Zr2Pt3S3Se7 [P3m1], neutral Pt vacancy (site 1 of 3), 45-atom cell; r2SCAN+D3(BJ); mean outward NN displacement Δr around the defect 0.111 Å; largest displacement magnitude among host-lattice atoms 0.238 Å
trigonal ordered In₀.₅Al₀.₅N [P3m1, #156], neutral antisite Al on the In sublattice (Al_In), 36-atom cell; r2SCAN; mean outward NN displacement Δr around the defect -0.202 Å; largest displacement magnitude among host-lattice atoms 0.221 Å
tetragonal BaIn₄Si₃ [P4/mmm, #123], neutral missing Si atom (v_Si) (5-fold site), 32-atom cell; PBE; mean outward NN displacement Δr around the defect 0.165 Å; largest displacement magnitude among host-lattice atoms 0.165 Å
monoclinic InGaAlSb₂As [Pm, #6], neutral antisite Sb on the Ga sublattice (Sb_Ga) (site 1 of 2), 24-atom cell; r2SCAN; mean outward NN displacement Δr around the defect 0.231 Å; largest displacement magnitude among host-lattice atoms 0.376 Å
trigonal TaMoS₃Se [P3m1, #156], neutral antisite Mo on the Se sublattice (Mo_Se), 24-atom cell; rev-vdW-DF2; mean outward NN displacement Δr around the defect -0.188 Å; largest displacement magnitude among host-lattice atoms 0.241 Å
orthorhombic TaW₂ [Fmmm, #69], neutral antisite W on the Ta sublattice (W_Ta), under -1.2% of biaxial strain in the (001) plane ({110} on the underlying cubic axes), 36-atom cell; PBE; mean outward NN displacement Δr around the defect -0.011 Å; largest displacement magnitude among host-lattice atoms 0.022 Å
Ti9WGe6 [Amm2], neutral Ge vacancy (site 4 of 4), 32-atom cell; PBE; mean outward NN displacement Δr around the defect -0.113 Å; largest displacement magnitude among host-lattice atoms 0.270 Å
trigonal TiMoC [P3m1, #156], neutral missing Mo atom (v_Mo), 27-atom cell; PBE; mean outward NN displacement Δr around the defect 0.034 Å; largest displacement magnitude among host-lattice atoms 0.057 Å
hexagonal ReRuB₄ [P6̄m2, #187], neutral missing B atom (v_B) (site 2 of 2), 24-atom cell; r2SCAN; mean outward NN displacement Δr around the defect -0.026 Å; largest displacement magnitude among host-lattice atoms 0.040 Å
orthorhombic cadmium orthostannate [Pbam, #55], neutral antisite Sn on the Cd sublattice (Sn_Cd), 28-atom cell; PBE; mean outward NN displacement Δr around the defect 0.029 Å; largest displacement magnitude among host-lattice atoms 0.060 Å
HfZrO4 [Cmmm], neutral O vacancy (next to 2 Hf and 1 Zr), 24-atom cell; PBE; mean outward NN displacement Δr around the defect -0.014 Å; largest displacement magnitude among host-lattice atoms 0.084 Å
hexagonal Na₆HgSb [P6̄m2, #187], neutral antisite Sb on the Na sublattice (Sb_Na) (site 2 of 2), 24-atom cell; PBEsol; mean outward NN displacement Δr around the defect -0.099 Å; largest displacement magnitude among host-lattice atoms 0.979 Å